aqueous [V(NO3)(H2O)5]²⁺ (capped trigonal prismatic, triplet, ligand bound by 2 O; ligand, in any protonation state: nitrate) was studied in ωB97M-V/SMD//B3LYP-D4 with no outer waters, where its IAO net charge q(V) equals 1.53 e, its IAO charge on the NO3 ligand equals -0.54 e, its IAO charge per coordinated H2O (avg.) equals 0.20 e, its net atomic charge of the most positive H from IAO population analysis equals 0.452 e and its V spin population equals 1.99.